According to SevenNet-0 (machine-learned potential), SrCaRu$_2$O$_6$ in C2/m, no. 12 has a G$_{Hill}$ of 54.25 GPa, a VRH Young's modulus of 143.8 GPa, a Hill-averaged Poisson ratio of 0.325, a polycrystalline longitudinal elastic wave velocity v$_l$ of 5.965 km s⁻¹, an isotropic aggregate V$_S$ of 3.035 km s⁻¹ and a Debye characteristic temperature from elastic data of 442.2 K. According to DFT-PBEsol, Mo$_4$GaTe$_4$Se$_4$ in F$\bar{4}$3m, no. 216 (+0.75% biaxial strain parallel to (001)) (remark: doubtful: the smearing may have much effect on the result) has a near-E$_F$ spin polarization of -6.13 % and a largest single-site spin moment (m$_{max}$) of 0.152 Bohr magnetons. At the DFT-PBEsol level, NbRu$_6$Si$_5$ in Cmmm, no. 65 shows a lowest zone-center optical phonon frequency (negative if imaginary) of 71.07 cm^-1. At the MACE-MPA-0 (machine-learned potential) level, W$_2$Si$_3$C$_5$ in Imm2, no. 44 (uniaxially strained by -3% along [010]) shows a V/N of 11.4 Å³/atom. At the DFT-HSE06 level, Pu2Rh2In in P4/mbm (+2.4% uniaxial strain along [100], other dimensions held) shows a net magnetic moment μ of 2.03 Bohr magnetons per atom. At the DFT-r2SCAN level, Be$_3$HgS$_4$ in P$\bar{4}$3m, no. 215 (remark: without LO-TO splitting) shows a highest optical phonon frequency at Γ of 551 cm^-1. At the DFT-r2SCAN level, ScPt$_6$Ag in P4/mmm, no. 123 (-0.8% biaxial strain parallel to (001)) shows an a of 3.933 angstrom, a lattice constant c of 8.070 angstrom, a ρ of 17.60 g cm⁻³, an average nearest-neighbor distance of 2.781 angstrom, a minimum first-shell coordination distance d$_{min}$ of Sc of 2.781 angstrom and a longest Sc bond length in the first coordination shell of 2.801 angstrom. At the DFT-PBEsol level, FeAu$_7$ in Fm$\bar{3}$m, no. 225 shows a V/N of 16.8 Å³/atom.